The reaction BuSH → C4H9S* + H* (by C-H scission; BuSH = butanethiol) on clean (101̄0) surface of ruthenium (0.92 nm² supercell) was studied in r2SCAN+rVV10 (remark: not checked against measurements; r2SCAN+rVV10's magnetism here may be an artefact), where its energy of the adsorbed products relative to the separated reactants equals -2.49 eV.
*CHCHCHCHCCC → *CCHCHCHCCC + *H over Mo(110) was studied in rev-vdW-DF2 (remark: not checked against measurements), where its reaction energy for separately adsorbed reactants and products equals -0.43 eV.
The reaction O-H* + Ru(tmm)(CO)3 → O-Ru(CO)3(tmm·H)* (Ru(tmm)(CO)3 = tricarbonyl(trimethylenemethane)ruthenium) at a full inhibitor layer of butyl(dimethylamino)dimethylsilane (bound by SiMe2(nBu)(NMe2) + H* → SiC6H15* + C2H7N; 0.7 per nm²) on methylated a-SiO₂ (SiOCH model) with 2.8 Si-CH₃ and 1.4 OH per nm² (1.45 nm² supercell) was studied in ωB97M-V//r2SCAN+rVV10 (remark: not checked against measurements; one patch of a glass that a learned potential made; the slab may have a lower form), where its energy of the adsorbed products relative to the separated reactants equals -0.07 eV.